Calculated properties

[r2SCAN ΔSCF on r2SCAN+rVV10 geometries] AlN(10-10), with one OH on each top Al and one H on each top N, Cl atom (in Cl3Si; bonded to Si; one of 3 alike) of reacted SiCl4 (split into Cl3Si (on O) and Cl (with no bond to the surface)), coverage 1.08 per nm² (remark: its lab check passed, but had no case like this; the surface is metastable, as it has a lower form; other products may be lower): Cl 2p3/2 core-electron binding energy (CEBE) from the adsorbate-free substrate's vacuum level on a scale anchored to one measured line = 204.52 eV
[LAK on r2SCAN geometries] a-In–Ga–Zn–O with cation ratio In:Ga:Zn = 1:1:4, O atom (neighbours Ga at 1.86 Å (which has 4 O), Zn at 2.06 Å (5 O), Zn at 2.07 Å (4 O), Zn at 2.08 Å (4 O); 2.87 Å from the defect) at an O vacancy (charge +1; the missing O was bonded to 3 Zn; nearest metals Zn at 1.9 Å, Zn at 1.9 Å, Zn at 2.5 Å, Zn at 3.0 Å and Zn at 3.0 Å) (remark: not checked against measurements; a learned potential made the glass; it may ionize in a larger cell; this form is never the stable one in HSE06): ¹⁷O isotropic hyperfine coupling constant = -47.3 MHz, ¹⁷O hyperfine tensor eigenvalue closest to zero = -40.3 MHz, ¹⁷O hyperfine coupling Ayy (intermediate-magnitude principal value) = -40.6 MHz, principal ¹⁷O hyperfine coupling constant of largest magnitude = -61.1 MHz
[DFT (PBEsol)] fcc Cu, Pt at a substitutional site (PtCu) (remark: this method missed its lab check): ΔEf at a hydrostatic volume change ΔV/V0 = -1.5% = 76 meV, ΔEf at a hydrostatic volume change ΔV/V0 = +1.5% = -70 meV, strain-induced change in formation energy, (111) biaxial strain of -2% = 149 meV, strain-induced change in formation energy, (111) biaxial strain of +2% = -100 meV, formation energy change ΔE_form (uniaxial stress ∥ [100], -1% strain) = 10 meV, formation energy change ΔE_form (uniaxial stress ∥ [100], +1% strain) = -7 meV
[vdW-DF2] HNMe2 adsorbed on bare NiAl(110), coverage 1.08 per nm², intact: shortest bond from adsorbate N to surface Al = 2.20 Å
[transition-state theory on RPBE//r2SCAN+rVV10] (101)-oriented α-cristobalite SiO₂ with 4.9 single surface silanol groups per square nanometer, etch step (*O)2(*S)SiF + CH3F(g) → (*O)2SiF2 + *S(CH3) (CH3F breaking the Si-S back bond; S in place of one of the site's O neighbours), 1.63 nm² cell (remark: r2SCAN+rVV10 missed its lab check on barriers): log10 of the reaction rate per free site in s⁻¹ from the gas phase at 1 Torr and 25 °C = -28.8, log10 of the reaction rate per free site in s⁻¹ from the gas phase at 1 Torr and 250 °C = -15.7, log10 of the reaction rate per free site in s⁻¹ from the gas phase at 1 Torr and 600 °C = -8.6
[B2GP-PLYP-D3(BJ)//ωB97X-D3(BJ)] gas-phase dissociative electron attachment e⁻ + HfCl2(NEt2) → HfCl(NEt2)⁻ + Cl (remark: not checked against measurements): thermochemical threshold at 0 K = 4.68 eV
[RPBE] Pd_5 cluster on the clean TiN(100) surface, lowest form found, unreacted with the surface (remark: the same calculation in r2SCAN+rVV10 missed its lab check; this method wrongly makes the bulk metal magnetic): energy per metal atom referenced to the bulk phase of the metal = 0.64 eV
[optB88-vdW//rev-vdW-DF2] F adlayer on PtSi(011) with Si termination, indexed with b < a < c, 1.58 nm² cell (remark: not checked against measurements; the surface itself rearranges; may be far too high, as forms that rebuild the surface were set aside): ΔEf per adsorbate at 6.3 nm^-2 vs. F₂(g), mean = -4.37 eV, ΔEf per adsorbate at 10.1 nm^-2 vs. F₂(g), mean = -3.96 eV
[DFT (r2SCAN)] amorphous gallium-zinc oxide (1:5 Ga:Zn), O atom (bonded to 1 Ga and 2 Zn; 3.39 Å from the defect) at an O vacancy holding one H (charge -1; as H on metal; the missing O was bonded to 4 Zn; nearest metals Zn at 1.4 Å, Zn at 1.6 Å, Zn at 1.8 Å, Zn at 2.2 Å and Zn at 3.6 Å) (remark: not checked against measurements; a learned potential made the glass; metals trap two of the electrons, and in HSE06 such forms are almost never as stable as charge +1; without the cell's charged background, about 0.2 eV higher per unit of positive charge; with the core hole its sign may differ): O 1s binding energy shift without final-state effects, relative to the O average in the defect-free film = 0.01 eV, O 1s binding energy shift in the initial-state approximation, relative to the same atom without the defect = 0.18 eV
[ωB97X-D3(BJ)] gaseous CF2ClBr, name: bromochlorodifluoromethane: C partial atomic charge (Hirshfeld) = 0.15 e, Hirshfeld (stockholder) charge of each F atom = -0.07 e, Cl partial atomic charge (Hirshfeld) = -0.01 e, Br partial atomic charge (Hirshfeld) = 0.00 e
[RPBE//r2SCAN+rVV10] β-ZrF4(100), reaction ZrBr* + F* + HBr(g) → ZrBr2* + HF(g) at a top Zr atom (originally bonded to 6 F), 1.54 nm² cell (remark: not checked against measurements; a state may be metastable): reaction energy of the ligand's uptake = 0.72 eV
[rev-vdW-DF2] solid W(C5H4tBu)2O, molecular crystal, space group C2/c, 2 formula units per primitive cell, hypothetical packing copied from the Mo analogue (remark: this method missed its lab check on differences between like compounds; this functional's sublimation energies depend on the pseudopotentials): vibrationless sublimation energy Δ_subE at 0 K = 128.9 kJ/mol, subl. enthalpy (298 K, ΔE_static − 2RT approximation) = 123.9 kJ/mol, intermolecular cohesive energy (molecules fixed in their crystal conformation) = 135.1 kJ/mol, molecular relaxation energy (gas-phase minimum minus isolated molecule at its crystal geometry) = -6.2 kJ/mol
[r2SCAN+rVV10] one zinc atom on free-standing monolayer 1H-WSe₂ with one tungsten vacancy, where it lands from below: net Bader charge of Zn = 0.86 e, Zn magnetic moment (Hirshfeld) = 0.05 μB, total spin magnetic moment = 2 μB, closest Zn–Se distance = 2.59 Å
[r2SCAN molecular dynamics] Pt(111) without adsorbates, one impact of a neutral 14.3 eV Xe atom, incident at 45° from the normal, on a line that passes 1.63 Å from Pt at the top and 1.95 Å from Pt at the top, slab at 0 K, depths below the host's highest atom, negative above it (remark: one trajectory, not a mean): potential energy change at 296.7 fs = 3.13 eV
[PBE0-D3(BJ)//ωB97X-D3(BJ)] F⁻ production by DEA to gas-phase WO₂F with WO₂ as the neutral fragment (remark: not checked against measurements): thermochemical threshold at 0 K = 2.97 eV
[ωB97M-V with measured sublimation enthalpies and rev-vdW-DF2's formation energy of the solid] reaction Cu(hfac)(vtms)(g) + 3 AlH3(N(CH3)3)(g) → CuAl2(s) + AlH2(hfac)(g) + vtms(g) + 3 N(CH3)3(g) + 7/2 H2(g), hfac: hexafluoroacetylacetonate, vtms: vinyltrimethylsilane, SiC5H12 (remark: this method missed its lab check): change in enthalpy on reaction, ΔH, at 298 K = -1.19 eV
[ωB97X-D3(BJ)] gaseous TiF4(CO), name: carbonyltetrafluorotitanium: zero-point energy correction = 0.445 eV, lowest harmonic wavenumber ν̃_min = 60 cm⁻¹, highest vibrational frequency in the harmonic approximation = 2285 cm⁻¹
[r2SCAN+rVV10] pseudomorphic Hf on Mo(100) (remark: this method missed its lab check on wetting; the slab's magnetism may be an artefact): energy cost per film atom of growing monolayer 1 from strain-free bulk metal (negative when wetting is favoured) = -1.25 eV, energy per atom to add ML 2, referenced to strain-free bulk metal = 0.08 eV, energy per atom to add ML 3, referenced to strain-free bulk metal = 0.13 eV, difference in surface energy between the 1 ML-covered and clean substrate, film atoms referenced to the bulk metal = -2.03 J/m², energy released per atom on forming the first monolayer from free gas-phase atoms (positive if exothermic) = 7.94 eV, energy per atom to bury the first monolayer beneath the top substrate layer = 1.23 eV
[r2SCAN+rVV10] a free-standing (110) film of 8 cation layers cut from monoclinic (P21/c) HfO2, with 3 × (O replaced by 2 F) on each face per 38 Å² cell (remark: not checked against measurements): interlayer relaxation between cation layers 1 and 2 relative to the bulk (numbered from the surface, averaged over both faces) = 6.1 %, interlayer relaxation between cation layers 2 and 3 relative to the bulk (numbered from the surface, averaged over both faces) = -0.2 %, interlayer relaxation between cation layers 3 and 4 relative to the bulk (numbered from the surface, averaged over both faces) = 1.0 %, interlayer relaxation between cation layers 4 and 5 relative to the bulk (numbered from the surface, averaged over both faces) = -0.2 %
[DFT (r2SCAN)] MgO [Fm-3m], cleavage on the (211) plane, cut between atomic planes 0.86 Å apart, with Mg and O outermost on both sides: unrelaxed E_sep (opening δ = 0.15 Å) = 0.184 J/m², unrelaxed E_sep (opening δ = 0.3 Å) = 0.642 J/m², unrelaxed E_sep (opening δ = 0.45 Å) = 1.263 J/m², unrelaxed E_sep (opening δ = 0.6 Å) = 1.969 J/m², unrelaxed E_sep (opening δ = 0.71 Å) = 2.509 J/m², unrelaxed E_sep (opening δ = 0.8 Å) = 2.951 J/m²
[PW6B95-D3(BJ)//ωB97X-D3(BJ)] initial complex of SiH(CH₃)₃ with BH₃ on the gas-phase ligand-exchange pathway to SiH₂(CH₃)₂ + BH₂CH₃, singlet (remark: not checked against measurements): enthalpy minus the summed enthalpies of the isolated reactants, all at 298 K = -69.0 kJ/mol
[LAK on r2SCAN geometries] amorphous In-Ga-Zn oxide (In:Ga:Zn = 3:1:2), Zn atom (bonded to 4 O; 3.58 Å from the defect) at interstitial H (charge -1; as a hydroxyl; nearest metals Ga at 2.3 Å, In at 2.7 Å, In at 2.7 Å, Zn at 3.1 Å and In at 3.2 Å) (remark: such values missed their lab check; a learned potential made the glass; metals trap two of the electrons, and in HSE06 such forms are almost never as stable as charge +1; includes a lasting rearrangement of the glass): ⁶⁷Zn NQCC (C_Q) = -30.1 MHz
[r2SCAN+rVV10] polar o-phase (Pca21) Hf₀.₅Zr₀.₅O₂ containing uncompensated O vacancies at a site concentration of 1.56%, clamped to the polar phase's (001) plane at -2% biaxial strain, in its own lowest orientation, one quasi-random Hf16Zr16O63 cell: mean Bader charge on Hf atoms = 2.73 e, mean Bader charge on Zr atoms = 2.61 e, mean Bader charge on O atoms = -1.36 e
[r2SCAN on HSE06 geometries] 4H-SiC, complex of N substituting for C and a Si-site vacancy (NC–VSi), 4H polytype, charge -2, spin 1/2, on the hexagonal site of C and the quasi-cubic site of Si, about C1 symmetry, nucleus: C with 3 Si at 1.83 to 1.84 Å, with the most spin (remark: in a test radical the isotropic part was over 25% off the all-electron value): carbon-13 contact hyperfine coupling = 160 MHz, anisotropic ¹³C HFC A_aniso (A∥ = A_iso + 2A_aniso) = 59.3 MHz